Computed values

According to r²SCAN, MnHf15O32 in P1 has a formation enthalpy of -3.65 eV per atom.